{"formula": "the reaction CH3CHCH2* → CH2CHCH2* + H* on Al/Rh-terminated RhAl(110) precovered with 5.9 Al(CH3) per nm²", "case": "1.01 nm² cell", "xc": "harmonic transition-state theory on RPBE//rev-vdW-DF2", "remark": "the surface itself rearranges; an adsorbed state may be short-lived; the layer rearranges into a higher form than its reference, and a lower one may exist", "300 °C reverse rate constant per site at unit coverages, log10(k/s⁻¹)": -1.0}
{"formula": "ordered Hf0.5Zr0.5O2", "sg": "Pc", "case": "Sc dopant on a Hf site complexed with a F dopant on an O site, polar orthorhombic phase, Hf and Zr in alternate (001) planes, charge -1, spin 1/2, on the O site with 2 Hf and 1 Zr at a mean 2.11 Å, about C1 symmetry, nucleus: Hf with 7 O at 2.06 to 2.32 Å, 3.26 Å from the atom with the most spin", "xc": "PBEsol on HSE06 geometries", "remark": "hardly checked against measurements for such a metal; the isotropic part lacks core polarization", "isotropic hyperfine coupling constant of ¹⁷⁷Hf [MHz]": -4.50, "¹⁷⁷Hf anisotropic hyperfine parameter b (A∥ = a + 2b) [MHz]": 2.56}
{"formula": "O interstitial near where Al2SiO5 meets the (0001) face of GaN", "case": "3.1 Å into the amorphous Al2SiO5 from interface 2, the N face, (000-1), of GaN against Al2SiO5, bonded to 1 Al + 1 O at charge +1, bonded to 1 Al + 1 Si at charge -2, Fermi level at the VBM of GaN, against O2 molecules", "xc": "DFT (r2SCAN)", "remark": "one site in one model; the defect moves or rebonds away from this site; not checked against measurements", "formation energy, charge state -1 [eV]": 2.09}
{"formula": "germanium monotelluride", "sg": "R3m", "case": "polar rhombohedral structure, in compression along [10-10], other stresses relaxed", "xc": "DFT (r2SCAN)", "remark": "past the first instability in r2SCAN", "transverse strain ε_[-12-10] under an applied compressive strain of 10% [%]": 2.7, "transverse strain ε_[-12-10] under an applied compressive strain of 12% [%]": 2.5, "transverse strain ε_[-12-10] under an applied compressive strain of 14% [%]": 3.0, "transverse strain ε_[-12-10] under an applied compressive strain of 16% [%]": 3.9, "transverse strain ε_[-12-10] under an applied compressive strain of 18% [%]": 5.5, "transverse strain ε_[-12-10] under an applied compressive strain of 19% [%]": 6.9}
{"formula": "amorphous SiCN:H with a hydrogen content of 21 at.% (simulation cell Si46N32C26H28)", "case": "one NH3 molecule, at one cell's bottleneck, in a ring of 10 Si, 6 C and 4 N atoms, centred 1.79 Å from the nearest atom of the undisturbed glass, closest contact H to N 1.85 Å", "xc": "transition-state theory on r2SCAN+rVV10", "remark": "not checked against measurements; the glass is a bond-switching model; may hold only below about 10^0 Pa; for the intact gas, which may also react with the glass; uncertain by an order of magnitude or more; a real film may be far more permeable", "decadic logarithm of the gas permeability coefficient in mol·m⁻¹·s⁻¹·Pa⁻¹ for that cell at infinite dilution and 25 °C": -23.4}
{"formula": "Ru2Si", "sg": "Pnma", "case": "free-standing 0.7 nm thick (100) film, 16 atomic layers, both faces Ru-terminated and cut 0.18 Å above the next Si layer, 300 K, current along [001]", "xc": "PBEsol on rescaled r2SCAN geometries", "remark": "not checked against measurements; functionals differ widely on its moments", "width-normalised ballistic conductance for a chemical potential shift of -0.2 eV [G₀/nm]": 3.79, "width-normalised ballistic conductance for a chemical potential shift of -0.1 eV [G₀/nm]": 2.86, "width-normalised ballistic conductance for a chemical potential shift of +0.1 eV [G₀/nm]": 3.75, "width-normalised ballistic conductance for a chemical potential shift of +0.2 eV [G₀/nm]": 2.85}
{"formula": "N_O with added F near the a-SiO2/a-InGaZnO4 interface", "case": "distance from interface 1 into the amorphous InGaZnO4: 6.5 Å", "xc": "HISS", "remark": "one site in one model; a metastable level in HSE06; includes a wider rearrangement of the stack; an unsure charge correction; the same calculation in HSE06 missed its lab check", "(+6/+5) charge transition level above the VBM of amorphous InGaZnO4 [eV]": 2.08}
{"formula": "hydroxylated (0001) surface of hexagonal La2O3 with 10.0 OH groups per nm²", "case": "N atom (in C6H17HfN2O; bonded to 2 C and Hf; accepting an H bond from O; one of 2 alike) of the adsorbed product of the step O-Hf(NEtMe)3* + H2O → O-Hf(NEtMe)2(OH)* + HNEtMe (earlier: Hf(NEtMe)4 binds at O-H and loses NEtMe as HNEtMe), surface coverage 0.83 nm⁻²", "xc": "HSE06 ΔSCF on r2SCAN+rVV10 geometries", "remark": "its lab check passed, but had no case like this; one of several forms of this termination; the surface is metastable, as it has a lower form; the product may have lower forms; a little less sure, as it converged slowly", "BE(N 1s) relative to E_vac of the surface prior to adsorption (single-line experimental calibration) [eV]": 400.99}
{"formula": "elementary step Ir(CO)* → CO* + Ir* on an Al/Ir-terminated IrAl(110) slab carrying 6.8 preadsorbed Al(CH3) per nm²", "case": "periodic surface cell of 1.02 square nanometres", "xc": "optB88-vdW//rev-vdW-DF2", "remark": "the same calculation in rev-vdW-DF2 missed its lab check on clean surfaces' barriers; the barrier may be too high, as the path starts above the reactants' lowest state", "barrier height from the adsorbed reactant to the transition state [eV]": 2.97, "difference in gas-referenced transition-state energy between the covered and clean surfaces (covered − clean) [eV]": -0.03}
{"formula": "alpha-NbO2", "sg": "I41/a", "case": "C on O's site, on the 16f site with 3 Nb neighbours at a mean 2.04 Å", "xc": "r2SCAN with HSE06 band edges", "remark": "a lower state may be missing; a charge may not be stable", "zero-phonon line for hole capture in charge state -1 [eV]": 0.98, "Franck–Condon relaxation energy on hole trapping by the -1 charge state [eV]": 0.44, "classical hole capture barrier from the configuration coordinate diagram (initial charge -1) [eV]": 0.17}
{"formula": "the aqueous cleavage of the Si-O bond of Si(OH)3-OSi(OH)3 (a cluster model of SiO2) by two HF", "case": "3 further explicit waters, etchant at 1 mol/L, its parts already together, associative path", "xc": "LC-ωPBE-D3(BJ)/SMD//B3LYP-D4", "remark": "this method missed its lab check", "Gibbs free energy change from the separated reactants to the product complex at 25 °C [kJ/mol]": 15.0}
{"formula": "amorphous ternary oxide containing gallium and zinc in a mole ratio of 2 to 1", "case": "O atom (of a hydroxyl; neighbours Ga at 1.90 Å (which has 3 O), Zn at 1.95 Å (4 O); H at 0.988 Å; 0.99 Å from the defect) at interstitial H (charge -1; as a hydroxyl; nearest metals Ga at 2.3 Å, Zn at 2.5 Å, Ga at 2.7 Å, Zn at 2.8 Å and Ga at 2.9 Å)", "xc": "DFT (r2SCAN)", "remark": "not checked against measurements; a learned potential made the glass; metals trap two of the electrons; without the cell's charged background, about 0.2 eV higher per unit of positive charge; with the core hole its sign may differ", "initial-state oxygen 1s core-electron binding energy minus its mean value in the film without defects [eV]": 0.05, "change in the atom's initial-state O 1s binding energy on introducing the defect [eV]": 0.62}
{"formula": "polar Pca2₁ Hf0.5Zr0.5O2 with cation-site Gd and anion-site F fractions of 12.5% and 6.25% respectively", "case": "zero pressure, one Hf14Zr14Gd4O60F4 SQS", "xc": "DFT (r2SCAN)", "remark": "not checked against measurements", "tr(ε∞)/3": 4.66}
{"formula": "ZrO2/SiO2 on Si(001)", "case": "O atom (bonded to 2 Si at 1.67 to 1.68 Å with an angle of 168°; 1.7 Å from the defect's centre; 2.5 Å into the amorphous SiO2 from the Si/SiO2 interface at the channel's upper face) at interstitial H (charge +1; 1.0 Å into the amorphous SiO2 from the Si/SiO2 interface at the channel's upper face) in a stack", "xc": "r2SCAN ΔSCF on HSE06 geometries", "remark": "atoms' shifts narrowly missed their lab check; one small model of the interface", "O 1s BE shift vs. the mean BE inside defect-free a-SiO2 on the channel's top surface [eV]": 0.83}
{"formula": "amorphous InGaZnO_x (In/Ga/Zn molar ratio 2/3/1)", "case": "In atom (bonded to 5 O at 2.07 to 2.24 Å), quenched sample no. 4, free of defects", "xc": "DFT (r2SCAN)", "remark": "such values missed their lab check, which had only other elements; a learned potential made the glass", "¹¹⁵In NMR quadrupolar coupling parameter C_Q [MHz]": 326, "electric field gradient asymmetry parameter": 0.22}
{"formula": "amorphous ternary oxide containing indium and gallium in a mole ratio of 2 to 1", "case": "In atom (bonded to 5 O and 1 H; to 6 O without the defect; 1.97 Å from the defect) at an O vacancy holding two H (charge +2; as one H on metal and a hydroxyl; the missing O was bonded to 4 In; nearest metals In at 2.1 Å, In at 2.2 Å, In at 2.5 Å, In at 2.6 Å and Ga at 3.6 Å)", "xc": "LAK on r2SCAN geometries", "remark": "such values missed their lab check, which had only other elements; a learned potential made the glass", "¹¹⁵In NMR quadrupolar coupling parameter C_Q [MHz]": 83}